First-principles data

Q: What does LAK on r2SCAN geometries give for an O atom (neighbours Ga at 1.96 Å (which has 3 O), In at 2.15 Å (5 O), In at 2.29 Å (6 O), In at 2.33 Å (6 O); 3.37 Å from the defect) at an O vacancy holding one H (charge 0; as H on metal; the missing O was bonded to 2 Ga and 1 Zn; nearest metals Ga at 1.8 Å, Ga at 2.0 Å, Zn at 2.3 Å, In at 3.4 Å and In at 3.9 Å) in low-density a-InGaZnO₄ (ρ = 5.24 g/cm³) (remark: not checked against measurements; a learned potential made the glass; it may ionize in a larger cell; this form is never the stable one in HSE06)?
A: The isotropic ¹⁷O hyperfine constant a_iso is -81.0 MHz, the principal ¹⁷O hyperfine coupling constant of smallest magnitude is -69.0 MHz, the ¹⁷O HFC tensor principal value of intermediate magnitude is -70.0 MHz and the ¹⁷O hyperfine principal value (largest in magnitude) is -104 MHz.